{"formula": "O6SnSr2Ti", "sg": "Fm-3m", "case": "-2% biaxial strain in the (001) plane", "xc": "PBEsol", "average volume per atom [Å³ per atom]": 12.3}
{"formula": "WZ AsIn", "xc": "PW91", "remark": "doubtful", "stiffness matrix element C44 [GPa]": 20.36, "VRH Poisson's ratio": 0.288, "Vickers hardness H_V from an empirical formula [GPa]": 3.609, "longitudinal acoustic velocity (polycrystalline average) [km s⁻¹]": 3.898, "aggregate shear-wave velocity V_S [km s⁻¹]": 2.126, "θ_D^el [K]": 227.7, "experiment": "AsIn (F-43m): Poisson's ratio = 0.28 (polycrystal), longitudinal speed of sound = 4.2 km/s, transverse speed of sound = 2.35 km/s; AsIn (sphalerite, F-43m): Vickers hardness = 3.3 GPa, Debye temperature = 249 K (0 K)"}
{"formula": "Ge5Sn3", "sg": "Cm", "xc": "r2SCAN", "minimum first-shell distance around Sn [Å]": 2.596, "longest Sn–neighbour distance in the first coordination sphere [Å]": 2.735}
{"formula": "AgCuHf4", "sg": "C2/m", "case": "-2% uniaxial strain along [001]", "xc": "PBEsol", "density of states within about 0.2 eV of the Fermi energy [states/eV per atom]": 0.478, "ΔE vs. the undeformed cell [meV/atom]": 3.083, "uniaxial stress (+ tensile, − compressive) [GPa]": -2.659}
{"formula": "AlB3N4", "sg": "P-6m2", "xc": "LDA", "ΔE_f [eV atom⁻¹]": -0.92}
{"formula": "Ag2Al5Ni", "sg": "Pmm2", "case": "+2.4% biaxial strain in the (001) plane", "xc": "PBEsol", "average volume per atom [Å³ per atom]": 15.6}
{"formula": "CuNiSc2V2", "sg": "P4/mmm", "xc": "PBEsol", "ρ_calc [g/cm³]": 5.780, "mean distance to the closest neighbouring atom [Å]": 2.651, "length of lattice vector a [Å]": 2.950, "lattice parameter c [Å]": 10.36, "mean Cu-site bond distance (CN = 12) [Å]": 2.843}
{"formula": "CoGeNiSi", "sg": "Pmm2", "case": "-3% biaxial strain in the (100) plane", "xc": "LDA", "remark": "doubtful: the average over energy may be far from the value at the Fermi level itself, and can even change the other way", "density of states within about 0.2 eV of the Fermi energy [states/eV per atom]": 0.566}
{"formula": "Cl4MnNi", "sg": "Cmmm", "case": "+2.25% shear strain between [001] and [010]", "xc": "PW91", "net magnetic moment μ [μB/atom]": 0.50}
{"formula": "CoPbTh", "sg": "P-62m", "xc": "r2SCAN+rVV10", "ΔE_f [eV atom⁻¹]": -0.25}
{"formula": "GeSi3", "sg": "Imm2", "case": "+1.5% biaxial strain in the (010) plane", "xc": "GW (G0W0 from PBE)", "calculated energy gap [eV]": 0.79}
{"formula": "Cu2AuAg", "sg": "Pmm2", "case": "+0.5% biaxial strain in the (001) plane", "xc": "PBE", "average volume per atom [Å³ per atom]": 15.3}
{"formula": "K2Te3", "sg": "Pnma", "case": "+2.25% biaxial strain in the (001) plane", "xc": "HSE06", "remark": "doubtful: the k-points may have missed a band edge, or a crossing of bands", "calculated lowest direct bandgap [eV]": 1.617}
{"formula": "Cd3InO6Sc", "sg": "R3m", "xc": "PBEsol", "m_e* [m_e]": 0.15}
{"formula": "Ta3NbO10", "sg": "Pm", "xc": "PBEsol", "m_e* [m_e]": 0.57}
{"formula": "MgO4Zn3", "sg": "P3m1", "case": "-3.6% biaxial strain in the (11-20) plane", "xc": "PBEsol", "m_e* [m_e]": 0.20}
{"formula": "Sr2ScTaO6", "sg": "C2/c", "case": "+1.5% biaxial strain in the (001) plane, other dimensions held", "xc": "PBEsol", "remark": "without LO-TO splitting", "maximum zone-center phonon frequency (no LO-TO splitting) [1/cm]": 798}
{"formula": "SeTeW", "case": "2D form", "xc": "HSE06", "calculated lowest direct bandgap [eV]": 2.056}
{"formula": "SnReSe4", "sg": "P3m1", "case": "at 4 GPa", "xc": "PBE", "density of states within about 0.2 eV of the Fermi energy [states/eV per atom]": 0.478, "spin polarisation of the electronic states near the Fermi level [%]": 64.40, "maximum atom-resolved spin moment [Bohr magnetons]": 0.941}
{"formula": "Co3Pd2Ge2Si3", "sg": "Cmmm", "case": "at 8 GPa", "xc": "PET-OMat-S (machine-learned potential)", "average volume per atom [Å³ per atom]": 12.5}
{"formula": "Cd4SeTe3", "sg": "Cm", "xc": "LDA", "average volume per atom [Å³ per atom]": 32.0}
{"formula": "Hf2O8SiZr", "sg": "I-4m2", "xc": "r2SCAN", "m_e* [m_e]": 0.61}
{"formula": "CNa4O6Zr", "sg": "C2", "case": "+3% biaxial strain in the (010) plane", "xc": "PBE0@PBE", "calculated energy gap [eV]": 5.63}
{"formula": "GeO4Si", "sg": "Cmmm", "case": "+1.5% shear strain between [001] and [010]", "xc": "r2SCAN", "lowest zone-center optical phonon frequency (negative if imaginary) [1/cm]": 194.9, "average ε_∞": 3.609, "n_∞ (orientational average)": 1.900}
{"formula": "IrO4Ru", "sg": "Cmmm", "case": "-2.4% biaxial strain in the (010) plane, other dimensions held", "xc": "MACE-MPA-0 (machine-learned potential)", "ΔE vs. the undeformed cell [meV/atom]": 26.91, "mean in-plane stress (negative in compression) [GPa]": -17.36}
{"formula": "β-BiI", "sg": "C2/m", "xc": "rev-vdW-DF2", "directionally averaged hole effective mass (harmonic mean) [m_e]": 0.512}
{"formula": "AgCl4In", "sg": "C2/m", "case": "+0.75% biaxial strain in the (100) plane", "xc": "HSE06", "calculated lowest direct bandgap [eV]": 2.737}
{"formula": "HfMoN2", "sg": "P-6m2", "case": "-3% biaxial strain in the (0001) plane", "xc": "PBEsol", "average volume per atom [Å³ per atom]": 11.8}
{"formula": "AlGaIn2O6", "sg": "P-6m2", "case": "on the lattice of Sc2GaAlO6", "xc": "mBJ", "m_e* [m_e]": 0.36}
{"formula": "Pb3Sn", "sg": "P3m1", "case": "at 1.5 GPa", "xc": "r2SCAN+SOC", "average electron speed at the Fermi level [10⁵ m/s]": 4.520}
{"formula": "Mn2S3", "sg": "R-3c", "xc": "PBEsol", "remark": "not the ground state", "average volume per atom [Å³ per atom]": 14.3}
{"formula": "Ca3P4SrZn2", "sg": "Amm2", "xc": "r2SCAN", "m_e* [m_e]": 0.50}